Calculated properties

SrNiZnGe2 (I4mm) by r2SCAN → resistivity times mean free path, ρλ (along c) 18.38 10⁻¹⁶ Ω m²